HSE06 gives trigonal CuNiPt in P3m1 (remark: doubtful) an energy of formation of -0.1 eV/atom.

PBEsol gives tetragonal perovskite BaO3Ti (uniaxial [110] strain of -1.2%) an energy relative to the unstrained cell of 1.642 meV/atom and a uniaxial stress, positive in tension of -3.342 GPa.

r2SCAN gives rhombohedral Ge4S3SnTe2 in R3m ((0001) plane strained biaxially by +1.6%) a volume of 25 Å³/atom.

EAM (force field) gives tetragonal Al3Co3W2 in P4mm (remark: doubtful: it relaxed to a cell whose proportions differ from the given one's by over 8%) a shear modulus (Hill average) of 47.54 GPa, a Young's modulus (Hill average) of 128.0 GPa, an elastic constant C11 of 197.5 GPa, an elastic constant C12 of 90.14 GPa, an elastic constant C13 of 124.5 GPa and an elastic constant C33 of 177.0 GPa.